Simulation summary

wurtzite ZnO (P63mc), N on O's site next to N on O's site, charge -1, Cs symmetry, local vibrational mode: the 3rd highest of 3 by HSE06 at r2SCAN's lattice (remark: its lab check passed, but had no case like this; may lie within the host's longitudinal optical band) => harmonic frequency ω 607 cm-1
uncovered (110) face of molybdenum, band of the rock of CH3 bonded to C (mixed with the twist of CH2 bonded to C and three Mo; the lower in wavenumber of 2 such; one mode per cell) at the reacting site before the step Et* → CH2=CH2* + H* (earlier: Et is adsorbed alone), 1.1 nm² cell by r2SCAN+rVV10 (remark: such values missed their lab check in r2SCAN+rVV10) => harmonic frequency ω 947 cm-1, harmonic band position after H → D exchange 700 cm-1
amorphous SiO2 with 4.1 OH per nm², band of the bend of OH bonded to Si (mixed with the antisymmetric N-C stretch of CH3 bonded to N; rock of CH3 bonded to N; the higher in wavenumber of 2 such; 2 modes per cell) at the reacting site before the step O-H* + O-Hf(C5H5)(NMe2)2* → (O)2Hf(C5H5)(NMe2)* + HNMe2 (earlier: HfCp(NMe2)3 binds at O-H and loses NMe2 as HNMe2), 1.5 nm² cell by rev-vdW-DF2 (remark: such values missed their lab check in r2SCAN+rVV10; one small patch, and a learned potential made the glass) => intensity-weighted average harmonic wavenumber 1119 cm-1
bixbyite yttrium(III) oxide, Si_Y-Ge_Y associate, charge +2, C1 symmetry, further mode above the host's phonon bands: the 3rd highest of 3, largest on an O with 1 Ge, 3 Y and 4 O as neighbours by r2SCAN => harmonic frequency ω 646 cm-1
hydroxylated monoclinic HfO2(-111), with 2.3 terminal OH and 2.3 bridging OH per nm², gain peak (mostly the umbrella of CH3 bonded to Al) in the infrared difference spectrum (after less before, reacting groups only, field normal to the surface, 20 cm-1 line width) of the step O-H* + AlMe3 → O-AlMe2* + CH4, 1.3 nm² cell by r2SCAN+rVV10 (remark: such values missed their lab check in r2SCAN+rVV10; the product may have lower forms) => harmonic frequency ω 1211 cm-1
InGaZnO₄ (amorphous, surface OH: 6.9 nm⁻²), band of the O-H stretch of hydrogen-bonded OH bonded to two Zn (one mode per cell) at the reacting site after the step O-H* + O-ZnEt* → (O)2Zn* + C2H6 (earlier: ZnEt2 binds at O-H and loses Et as C2H6), 1.2 nm² cell by r2SCAN+rVV10 (remark: such values missed their lab check in r2SCAN+rVV10; one small patch, and a learned potential made the glass; the product may have lower forms) => harmonic frequency ω 3663 cm-1, harmonic band position after H → D exchange 2667 cm-1
uncovered (111) face of iridium, band of the Ir-F stretch of F bonded to Ir (one mode per cell) at the reacting site after the step MoF6 → MoF5* + F*, 1.0 nm² cell by r2SCAN+rVV10 (remark: such values missed their lab check in r2SCAN+rVV10; the product may have lower forms) => harmonic frequency ω 553 cm-1
hexagonal lanthanum(III) oxide, C_La center, charge +1, at a 4-fold site of O, 4-fold site of O and a 4-fold site of O, C1 symmetry, local vibrational mode: the 3rd highest of 6, mostly of atoms other than the defect's C by HSE06 at r2SCAN's lattice (remark: its lab check passed, but had no case like this; the structure may be metastable in r2SCAN) => harmonic frequency ω 1065 cm-1